InGaZnO$_4$ in the amorphous phase, O atom (bonded to 1 Ga and 2 Zn; 2.84 Å from the defect) at an O vacancy (charge 0; the missing O was bonded to 2 In, 1 Ga and 1 Zn; nearest metals In at 1.8 Å, Zn at 1.9 Å, Ga at 2.2 Å, In at 2.7 Å and Zn at 3.2 Å) | LAK on r²SCAN geometries (remark: such values missed their lab check; a learned potential made the glass) | quadrupole coupling C_Q of ¹⁷O 5.25 MHz